DFT results

| crystal | space group | case | method | remark | ²⁷Al isotropic hyperfine coupling constant [MHz] | b(²⁷Al) = (A∥ − A_iso)/2 [MHz] |
|---|---|---|---|---|---|---|
| α-alumina | R-3c | Na substitutional on Al, charge -1, spin 1/2, about C1 symmetry, nucleus: Al with 6 O at 1.78 to 2.03 Å, 1.96 Å from the atom with the most spin | HSE06 | the isotropic part lacks core polarization | -14.9 | 0.88 |
| aluminum nitride | - | Ir substitutional on Al, charge -1, spin 3/2, about C3v symmetry, nucleus: Al with 4 N at 1.88 to 1.90 Å, 5.3 Å from the atom with the most spin, mean of 6 alike | PBEsol on HSE06 geometries | the isotropic part lacks core polarization | 1.53 | 0.16 |